Simulation summary

transition-state theory on rev-vdW-DF2//r2SCAN+rVV10 run on a-SiO2 with an OH site density of 4.1 sites/nm², reaction [C2H3O2]* + Ru(acac)2(CO)2 → [C2H3O2]Ru(acac)2(CO)* + CO (Ru(acac)2(CO)2 = bis(acetylacetonato)dicarbonylruthenium) at a full inhibitor layer of acetic acid (bound by AcOH + OH* → C2H3O2* + H2O; 3.4 per nm²), less one molecule per cell,, 1.45 nm² slab cell, gas phase at 10 Pa (remark: not checked against measurements; an unconfirmed saddle; one patch of a glass that a learned potential made; the slab has a lower form; with estimated vibrations) finished: log10 of the rate constant of the reaction from the adsorbed state in s⁻¹ (250 °C) = -13.5